4-atom Co cluster on β-Si$_3$N$_4$(10$\bar{1}$0) with 4.5 NH$_2$ and 4.5 NH per nm², most stable configuration found, no reaction with the surface; r2SCAN+rVV10 (remark: this method missed its lab check; may include a change of the surface itself; an atom lies within the surface); binding energy per atom relative to isolated adatoms (positive = bound) 1.27 eV; E$_{detach}$ (one atom to an isolated adatom) 1.92 eV
Mn cluster with 5 atoms on Cu(100), most stable configuration found, no reaction with the surface; r2SCAN+rVV10 (remark: this method missed its lab check); binding energy per atom relative to isolated adatoms (positive = bound) 0.28 eV; E$_{detach}$ (one atom to an isolated adatom) 0.39 eV; cohesive energy per atom of the adsorbed cluster, including its bonding to the surface, vs. free atoms (positive = bound) 3.11 eV; fragmentation energy, N → 3 + 2 atoms, both fragments adsorbed 0.53 eV
a 3-atom W cluster on Mo(110), with half a layer of O in threefold hollows (2×1), lowest form found, including any reaction with the surface; PBEsol (remark: the same calculation in r2SCAN+rVV10 missed its lab check; it reacts with the surface, and a lower structure may well be missing); binding energy per atom relative to isolated adatoms (positive = bound) 1.23 eV; formation energy per atom with respect to bulk metal 1.24 eV; cohesive energy per atom of the adsorbed cluster, including its bonding to the surface, vs. free atoms (positive = bound) 7.90 eV
a 3-atom Co cluster on bare Si0.5Ge0.5(100), with buckled dimers (p(2×2)), lowest form found, including any reaction with the surface; PBEsol (remark: the same calculation in r2SCAN+rVV10 missed its lab check; an atom lies within the surface; it reacts with the surface, and a lower structure may well be missing); binding energy per atom relative to isolated adatoms (positive = bound) -0.01 eV; formation energy per atom with respect to bulk metal 0.40 eV; cohesive energy per atom of the adsorbed cluster, including its bonding to the surface, vs. free atoms (positive = bound) 5.42 eV
Bi cluster with 6 atoms on Ag(111), most stable configuration found, no reaction with the surface; RPBE (remark: the same calculation in r2SCAN+rVV10 missed its lab check; a larger cell may hold a lower, longer shape); binding energy per atom relative to isolated adatoms (positive = bound) 0.41 eV; E$_{detach}$ (one atom to an isolated adatom) 0.40 eV; cohesive energy per atom of the adsorbed cluster, including its bonding to the surface, vs. free atoms (positive = bound) 2.27 eV; fragmentation energy, N → 4 + 2 atoms, both fragments adsorbed 0.29 eV; fragmentation energy, N → 3 + 3 atoms, both fragments adsorbed -0.15 eV
a 6-atom In cluster on bare InP(110), lowest form found, unreacted with the surface; rev-vdW-DF2 (remark: the same calculation in r2SCAN+rVV10 missed its lab check; the flat form isn't level); binding energy per atom relative to isolated adatoms (positive = bound) 0.34 eV; E$_{detach}$ (one atom to an isolated adatom) 0.61 eV; cohesive energy per atom of the adsorbed cluster, including its bonding to the surface, vs. free atoms (positive = bound) 2.32 eV; fragmentation energy, N → 4 + 2 atoms, both fragments adsorbed 0.67 eV; fragmentation energy, N → 3 + 3 atoms, both fragments adsorbed 0.74 eV
a 2-atom Co cluster on α-cristobalite SiO2(101) with 4.9 single silanols per nm², lowest form found, unreacted with the surface; HSE06+D3(BJ)//r2SCAN+rVV10 (remark: the same calculation in r2SCAN+rVV10 missed its lab check); binding energy per atom relative to isolated adatoms (positive = bound) 0.61 eV; E$_{detach}$ (one atom to an isolated adatom) 1.22 eV; cohesive energy per atom of the adsorbed cluster, including its bonding to the surface, vs. free atoms (positive = bound) 1.20 eV
Zn_3 on H-terminated Si(100)-(2×1), one H per dimer atom, most stable configuration found, no reaction with the surface; PBEsol (remark: the same calculation in r2SCAN+rVV10 missed its lab check); binding energy per atom relative to isolated adatoms (positive = bound) 0.19 eV; E$_{detach}$ (one atom to an isolated adatom) 0.34 eV; formation energy per atom with respect to bulk metal 1.02 eV; cohesive energy per atom of the adsorbed cluster, including its bonding to the surface, vs. free atoms (positive = bound) 0.56 eV